Calculated properties

ZnZrMg2 (Pmma, No. 51)
functional: r2SCAN meta-GGA
Drude plasma frequency: 2.57 eV
RMS Fermi velocity: 3.55 ×10⁵ m/s
resistivity–mean free path product (ρλ): 28.2 ×10⁻¹⁶ Ω m²
minimum plasma frequency: 2.46 eV
largest principal plasma frequency: 2.71 eV
resistivity scaling figure of merit ρλ for the best axis: 25.9 ×10⁻¹⁶ Ω m²